Calculated properties

At the HSE06@PBE level, SnGe2O6 [#15] (+1% (001) biaxial strain, out-of-plane dimension fixed) shows a computed band gap of 3.99 eV. According to GGA-PBEsol, Ba3ZrTi2O9 [#99] has a mean electron mass of 0.63 m_e.